Calculated properties

α-cristobalite SiO₂(101) surface with 4.9 single silanols/nm², etch step (*O)SiF(CH3)2 + H2O(g) → *OH + SiF(CH3)2(OH)(g) (H2O breaking the last Si-O back bond), 1.63 nm² cell by r²SCAN+rVV10 -> E_HOMO − E_vac of the slab (after the step, any gaseous product desorbed) -8.33 eV, slab LUMO energy vs. vacuum after reaction, with any gas-phase product removed -1.61 eV, Δμ⊥ per cell (outward positive, post-step minus pre-step surface, any gas product gone) -0.34 e Å